Simulation summary

With SCAN+rVV10, we obtain for AuKTe$_2$ (100) in P4/mbm (16.1 Å slab) an electron affinity of 4.2 eV.
With HSE06 hybrid DFT, we obtain for the (110) surface of Pt3Au in P4/mmm (5.9 Å film) a work function of 5.6 eV.
Calculations on CoMn$_5$ in Cmmm with MEAM (force field) yield a lowest optical phonon at the zone centre (negative if imaginary) of 127.9 cm⁻¹.
Calculations on a neutral Ge-on-Ti antisite (15-fold site) in Ti3GeN in Cmcm (30-atom cell) with r2SCAN meta-GGA yield a largest shift of a host atom of 0.260 Å.
Calculations on RhCrAs (10$\bar{1}$0) in P$\bar{6}$2m (16.6 Å slab) with r2SCAN meta-GGA (remark: not the ground state) yield a density of states within about 0.2 eV of the Fermi level of 0.508 states/eV per atom, a spin polarisation near the Fermi level of 33.58 % and a largest spin moment on one atom of 3.697 μB.
Calculations on Sb$_{Te}$ (9-fold site) in SnWS$_2$Te$_2$ in Cm (site fraction 1/12) with BEEF-vdW (remark: doubtful: it includes the strain energy of another functional's geometry) yield a substitution energy of -0.1 eV.
Calculations on GaBiSe$_3$ (001) in P2$_1$/m (20.0 Å slab) with r2SCAN meta-GGA yield a surface energy of 0.3 J/m².
Calculations on Cu$_2$MgSiSe$_3$Te in Cm with DFT (PBEsol) yield a hole mass (harmonic mean over directions) of 0.299 m_e.
With r2SCAN meta-GGA, we obtain for Ag$_{Ti}$ in TiSi$_2$ in P3$_2$12 (site fraction 1/9) a lattice constant a of 4.726 Å, a lattice constant c of 6.566 Å, a mean distance from the doped site to its 10 nearest neighbours of 2.777 Å and a change in volume per atom of 1.083 %.
Calculations on a neutral Co-on-Ru antisite (site 2 of 2) in Ru3Rh2CoAl6 in Immm (24-atom cell) with r2SCAN meta-GGA yield a mean outward shift of the defect site's first shell of neighbours of -0.016 Å and a largest shift of a host atom of 0.032 Å.
With r2SCAN+rVV10, we obtain for Co$_{Ge}$ in L12 Fe$_3$Ge (site fraction 1/8) (remark: doubtful) a net spin moment of the cell of 63.12 μB.
With DFT (PBEsol), we obtain for Cu$_4$AgNi (10$\bar{1}$0) in P$\bar{3}$m1 (6.7 Å slab) a spin polarisation near the Fermi level of -25.16 % and a largest spin moment on one atom of 0.367 μB.
Calculations on Hf$_{Bi}^{0}$ in Bi$_2$ZnZr$_3$Hf$_3$ in P31m (simulation box of 27 atoms) with HISS yield a density of states within about 0.4 eV of the Fermi level of 0.486 states/eV per atom.
Calculations on Pb$_7$MgSeS$_7$ in Cm with PET-OMAD-S (machine-learned potential) yield a transverse speed of sound in a polycrystal of 1.854 km/s and an elastic Debye temperature of 210.3 K.
Calculations on a neutral Sb vacancy (site 2 of 3) in Ga6AsSb5 in R3 (24-atom cell, from the pure elements) with r2SCAN meta-GGA yield a formation energy of 2.9 eV.
Calculations on La8CuSn2 in P-1 with PET-OMAD-S (machine-learned potential) yield a shear modulus (Hill average) of 17.17 GPa, a Young's modulus (Hill average) of 45.69 GPa, a Poisson's ratio (Hill average) of 0.330, a longitudinal speed of sound in a polycrystal of 3.066 km/s, a transverse speed of sound in a polycrystal of 1.544 km/s and an elastic Debye temperature of 166.6 K.